## SrY2PdO5 [#127]
r²SCAN + SOC results
valence spin splitting: 0.00 meV
valence spin splitting coefficient α: 0.00 eV Å
conduction spin splitting: 0.00 meV
conduction spin splitting coefficient α: 0.00 eV Å

## Y2O2Te [#139]
r²SCAN + SOC results
valence spin splitting: 0.00 meV
valence spin splitting coefficient α: 0.00 eV Å
conduction spin splitting: 0.00 meV
conduction spin splitting coefficient α: 0.00 eV Å

## CaMg3O4 [#47]
r²SCAN + SOC results
valence spin splitting: 0.00 meV
valence spin splitting coefficient α: 0.00 eV Å
conduction spin splitting: 0.00 meV
conduction spin splitting coefficient α: 0.00 eV Å

## ScSbO3 [#15]
r²SCAN + SOC results
valence spin splitting: 0.00 meV
valence spin splitting coefficient α: 0.00 eV Å
conduction spin splitting: 0.00 meV
conduction spin splitting coefficient α: 0.00 eV Å

## C5H6FN3O3 [#11]
r²SCAN + SOC results
valence spin splitting: 0.00 meV
valence spin splitting coefficient α: 0.00 eV Å
conduction spin splitting: 0.00 meV
conduction spin splitting coefficient α: 0.00 eV Å

## KBeF3 [#19]
r²SCAN + SOC results
valence spin splitting: 0.00 meV
conduction spin splitting: 0.00 meV

## CsCl-type CsI
r²SCAN + SOC results
valence spin splitting: 0.00 meV
valence spin splitting coefficient α: 0.00 eV Å
conduction spin splitting: 0.00 meV
conduction spin splitting coefficient α: 0.00 eV Å

## CsBa2Zn2F9 [#160]
r²SCAN + SOC results
valence spin splitting: 0.00 meV
conduction spin splitting: 0.00 meV

## Ba4Ta2WO12 [#160]
r²SCAN + SOC results
valence spin splitting: 0.00 meV
conduction spin splitting: 0.00 meV
conduction spin splitting coefficient α: 0.13 eV Å

## YNb2O5N [#1]
r²SCAN + SOC results
valence spin splitting: 0.00 meV
conduction spin splitting: 0.00 meV

## C10H10Br6N2O2U [#2]
r²SCAN + SOC results
valence spin splitting: 0.00 meV
valence spin splitting coefficient α: 0.00 eV Å
conduction spin splitting: 0.00 meV
conduction spin splitting coefficient α: 0.00 eV Å

## C24H12I4N2 [#2]
r²SCAN + SOC results
valence spin splitting: 0.00 meV
valence spin splitting coefficient α: 0.00 eV Å
conduction spin splitting: 0.00 meV
conduction spin splitting coefficient α: 0.00 eV Å

## NaBi(CO3)2 [#15]
r²SCAN + SOC results
valence spin splitting: 0.00 meV
valence spin splitting coefficient α: 0.00 eV Å
conduction spin splitting: 0.00 meV
conduction spin splitting coefficient α: 0.00 eV Å

## FrAgGeF6 [P312]
r²SCAN + SOC results
valence spin splitting: 5 meV
conduction spin splitting: 0.00 meV

## C2H2KN5O2 [P21/c]
r²SCAN + SOC results
valence spin splitting: 0.00 meV
valence spin splitting coefficient α: 0.00 eV Å
conduction spin splitting: 0.00 meV
conduction spin splitting coefficient α: 0.00 eV Å

## ordered BaTe0.5Se0.5 [#59]
r²SCAN + SOC results
valence spin splitting: 0.00 meV
valence spin splitting coefficient α: 0.00 eV Å
conduction spin splitting: 0.00 meV
conduction spin splitting coefficient α: 0.00 eV Å

## ZnV2O6 [#38]
r²SCAN + SOC results
valence spin splitting: 0.00 meV
conduction spin splitting: 0.00 meV

## C2H7N [#14]
r²SCAN + SOC results
valence spin splitting: 0.00 meV
valence spin splitting coefficient α: 0.00 eV Å
conduction spin splitting: 0.00 meV
conduction spin splitting coefficient α: 0.00 eV Å

## Na2CaMgBi2 [#26]
r²SCAN + SOC results
valence spin splitting: 9 meV
valence spin splitting coefficient α: 0.64 eV Å
conduction spin splitting: 0.00 meV
conduction spin splitting coefficient α: 0.16 eV Å

## C12H16AgBF4N4O2 [P-4]
r²SCAN + SOC results
valence spin splitting: 7 meV
valence spin splitting coefficient α: 0.06 eV Å
conduction spin splitting: 4 meV

## Sr2PaScAs4 [#10]
r²SCAN + SOC results
valence spin splitting: 0.00 meV
valence spin splitting coefficient α: 0.00 eV Å
conduction spin splitting: 0.00 meV
conduction spin splitting coefficient α: 0.00 eV Å

## FrAs4O6I [#191]
r²SCAN + SOC results
valence spin splitting: 0.00 meV
valence spin splitting coefficient α: 0.00 eV Å
conduction spin splitting: 0.00 meV
conduction spin splitting coefficient α: 0.00 eV Å

## C5H2N4 [Pca21]
r²SCAN + SOC results
valence spin splitting: 0.00 meV
conduction spin splitting: 0.00 meV

## Au2SeS [Cm]
r²SCAN + SOC results
valence spin splitting: 27 meV
conduction spin splitting: 54 meV